DFT results

α-cristobalite SiO₂(101) surface with 4.9 single silanol groups per nm², band of the Si-O stretch of OH bonded to Hf and Si (one mode per cell) at the reacting site before the step O-HfI3* + NH3 → O-HfI2(NH2)* + HI (earlier: HfI4 binds at O-H and loses I as HI), 1.6 nm² per periodic cell by GGA-PBEsol → mean bond length ⟨r⟩ of the stretching bonds 1.689 angstrom